DFT results

compound  symmetry  case  method  remark  ionisation energy [eV]
BaGdO₃  R-3c  (10-10) face, t_film = 7.1 Å  HSE12s  doubtful: this k-mesh is coarse for a metal  5.14
La₂O₃  R-3c  (0001) face, t_film = 10.3 Å  HSE06 hybrid DFT  -  3.56
Pb₃Sn₂S₃Se₂  I4mm  (100) face, t_film = 8.4 Å  HSE06 hybrid DFT  -  4.78
CdHg₂STe₂  Imm2  (100) face, t_film = 6.7 Å  DFT (PBEsol)  -  5.02
Fe₂P₂O₇  P2₁/c  (010) face, t_film = 4.9 Å  HSE06 hybrid DFT  -  6.96
ZnAlAsSe  R3m  (11-20) face, t_film = 8.0 Å  HSE12s  -  6.21
Y₂CI₂  P-3m1  atomically thin sheet, number of layers: 2  optB88-vdW  -  5.36
HgGaTeI  -  atomically thin sheet  HSE03  doubtful  5.90